r2SCAN+rVV10 predicts that SF6 adsorbed on amorphous Al2O3 with 7.2 F per nm² (coverage 0.90 per nm², intact) (remark: one small patch, and a learned potential made the glass; the surface is metastable, as it has a lower form) has a shortest F_ads–Al_surf bond distance of 2.19 Å and a maximum adsorption-induced S–F bond length change of 0.079 Å.